Simulation summary

Ca2NH [P-3m1, no. 164], (10-10) surface plane, 9.0 Å thick film; DFT-PBEsol (remark: doubtful); distance between the film's outermost nuclei: 6.987 Å
Li4NH [I41/a, no. 88], (001) surface plane, 7.4 Å thick film; DFT-r2SCAN; distance between the film's outermost nuclei: 6.637 Å; shortest distance between two atoms: 1.852 Å
ZrCoH3 [Cmcm, no. 63], (100) surface plane, 3.5 Å thick film; DFT-PBEsol; distance between the film's outermost nuclei: 2.211 Å; shortest distance between two atoms: 1.620 Å
ScZn2Te3H [P-6m2], (11-20) surface, 7.8 Å film; DFT-PBEsol; distance between the film's outermost nuclei: 7.260 Å; shortest distance between two atoms: 1.959 Å
LiAg3Pd2H4 [Amm2, no. 38], (010) surface plane, 4.6 Å thick film; DFT-PBE; distance between the film's outermost nuclei: 2.979 Å; shortest distance between two atoms: 1.697 Å
fluorite-type LaH2 [Fm-3m, no. 225], (311) surface plane, 10.1 Å thick film; DFT-PBEsol; distance between the film's outermost nuclei: 9.213 Å; shortest distance between two atoms: 2.264 Å
TiCoNi2Al2 [Amm2], (010) surface, 6.1 Å film; DFT-r2SCAN (remark: doubtful: the cell's symmetry or starting geometry may have kept it from a lower structure); distance between the film's outermost nuclei: 4.289 Å
hcp Na, (0001) surface plane, 6.2 Å thick film; DFT-PBEsol; distance between the film's outermost nuclei: 2.988 Å
BaTlSiH [P3m1, no. 156], (11-20) surface plane, 4.5 Å thick film; DFT-PBEsol; distance between the film's outermost nuclei: 3.318 Å; shortest distance between two atoms: 1.916 Å
δ-TiH2 [Fm-3m], (111) surface, 12.8 Å film; DFT-PBE; distance between the film's outermost nuclei: 11.98 Å; shortest distance between two atoms: 1.893 Å
B1 LiH, (110) surface plane, 11.4 Å thick film; DFT-PBE; distance between the film's outermost nuclei: 9.842 Å; shortest distance between two atoms: 1.877 Å
RuPdGeSi [P21, no. 4], (100) surface plane, 4.8 Å thick film; DFT-r2SCAN; distance between the film's outermost nuclei: 3.374 Å
ThPd2H2 [P6/mmm, no. 191], (11-20) surface plane, 6.9 Å thick film; DFT-r2SCAN; distance between the film's outermost nuclei: 4.957 Å; shortest distance between two atoms: 1.809 Å
rock-salt KCl [Fm-3m, no. 225], (110) surface plane, 13.5 Å thick film; DFT-PBE; distance between the film's outermost nuclei: 11.21 Å; shortest distance between two atoms: 3.074 Å
orthorhombic CaH2, (010) surface plane, 7.1 Å thick film; DFT-PBEsol; distance between the film's outermost nuclei: 5.961 Å; shortest distance between two atoms: 2.121 Å
wolframite NiWO4, (001) surface plane, 7.3 Å thick film; DFT (LDA); distance between the film's outermost nuclei: 6.393 Å
α-YbH2, (100) surface plane, 11.3 Å thick film; DFT-PBEsol; distance between the film's outermost nuclei: 10.55 Å; shortest distance between two atoms: 2.125 Å
La4N2S3 [Pnnm], (100) surface, 10.2 Å film; DFT-PBE (remark: doubtful: the cells may differ in a second way, such as a distortion that only some of them made, so their differences needn't come from the stated change); distance between the film's outermost nuclei: 11.43 Å
HfZrSe4 [I-4m2, no. 119], (100) surface plane, 7.9 Å thick film; DFT-PBEsol (remark: doubtful: the cell's symmetry or starting geometry may have kept it from a lower structure); distance between the film's outermost nuclei: 6.392 Å
epsilon-HfH2 [I4/mmm, no. 139], (100) surface plane, 8.7 Å thick film; DFT-PBEsol; distance between the film's outermost nuclei: 7.055 Å; shortest distance between two atoms: 1.917 Å
Sr2H3I [P-3m1], (11-20) surface, 10.6 Å film; DFT-PBE; distance between the film's outermost nuclei: 9.055 Å; shortest distance between two atoms: 2.326 Å
fcc NiH, (001) surface plane, 5.6 Å thick film; DFT-PBE; distance between the film's outermost nuclei: 4.031 Å; shortest distance between two atoms: 1.782 Å
LaH3 [Fm-3m, no. 225], (110) surface plane, 9.8 Å thick film; DFT-PBE; distance between the film's outermost nuclei: 8.219 Å; shortest distance between two atoms: 2.192 Å